First-principles data

Crystal; Symmetry; System; Functional; Remark; Result
NV⁻ in strained 3C-SiC (back-site Sn, ε = (0, 0, +1)%, [¹³C] = 2.1%, [²⁹Si] = 2.4%); -; -; r2SCAN hyperfine tensors; -; average number of nuclear-spin memories per center 0.559
HfO2: the (−111) surface of monoclinic HfO2 with 3 F and 3 H added, structure 037287; -; -; r²SCAN; -; energy change from the start -1.81 eV
Bi3 La1 O6; No. 13; -; r²SCAN; -; magnetic moment 0.0 μB per atom
PtBe; Cmcm; (111) surface; PBE; -; surface energy σ 1.6 J/m²
Ca2 Th3; No. 164; -; r2SCAN+rVV10; -; "crystal density 7.43 g/cm3; energy of cohesion 4.58 eV per atom; DOS at E_F 1.423 per eV per atom"
Sr(NH₂)₂ (strontium amide); No. 141; -; HSE06; -; calculated band gap 3.8 eV
Cs5 Gd1 O4; No. 2; species: Cs2O; r²SCAN; -; "energy to give off solid Cs2O 0.02 eV per formula unit of Cs₂O; first-step weight loss due to Cs₂O release 63.6 %"
Bi1 Br2 O1; No. 139; -; r2SCAN+rVV10; -; mean atomic volume 27 Å3/atom
Ge2 Ir1 Th1(1 3 1) surface; No. 63; -; r²SCAN; on (131), nearest to Ir and Th; dissociative chemisorption energy of CH₄ with fragments on neighbouring sites at the r²SCAN level 0.79 eV
CBr2(CH3)(CN); -; -; VASP (PBE-TS); -; "E_lattice 64.5 kJ/mol; V_mol 90.4 cm³/mol"
Si: the Si(001) surface with 3 O and 1 H added, structure ead46a; -; -; our DFT code (PBEsol); -; energy change from the start -0.35 eV
Ba1 Mg2 Si2(0 0 1) surface; No. 139; -; PBE; -; work function φ 2.5 eV